DFT results

At the HSE06 hybrid DFT level, RbYIn2Cl6 [R3] shows a calculated minimum vertical gap between the valence and conduction bands of 4.36 eV and a calculated fundamental gap including spin–orbit effects of 4.17 eV. At the r2SCAN shifted to the HSE06 gap level, TlHgScF6 [P312] shows a long-wavelength limit of the optical refractive index n_∞ of 1.61, an electronic dielectric constant of 2.60, a 589 nm refractive index of 1.64, an optical birefringence (λ → ∞) of 0.028, a 589 nm birefringence of 0.029 and a ν_d of 33. According to r2SCAN meta-GGA, Mg5Sn4Bi [P4/mmm] has a N(E_F) with SOC of 0.38 per eV per atom. According to r2SCAN+rVV10, C8H4MnO4 [P2/c] has an in-plane conduction-band effective mass of 15 m_0, an electron DOS mass m_de of 8.1 m_0, a conduction band effective density of states N_c at 300 K of 5.8e+20 cm⁻³, an energy offset of the next same-spin conduction band of 0.00 eV, a m_h* of 33 m_0 and an in-plane hole effective mass of 24 m_0. According to r2SCAN+rVV10, Ba3TiAs4 [Pnma] has a Ba 5p electron count per atom (filled states) of 6.0, a normalized first moment of the occupied Ba 5p projected density of states about the VBM of -13.06 eV, a Ti 3d electron count per atom (filled states) of 2.8, a normalized first moment of the occupied Ti 3d projected density of states about the VBM of -1.36 eV, an As 4s electron count per atom (filled states) of 1.7 and a normalized first moment of the occupied As 4s projected density of states about the VBM of -9.59 eV. According to r2SCAN+rVV10, Ba2MgSbAs [Cmc2_1] has an energy separation ΔE to the next valence band of 0.03 eV. According to r2SCAN+U, BaTm2NiO5 [Immm] has a hole eff. mass (a direction) of 0.65 m_0, a hole effective mass along the c axis of 3.6 m_0 and a hole effective mass along [010] of 8.3 m_0. At the r2SCAN meta-GGA level, magnesium oxide (MgO) [P4_2/mnm] shows an effective mass of conduction electrons within the a–b plane of 0.38 m_0 and an effective mass of electrons along the crystallographic c axis of 0.40 m_0.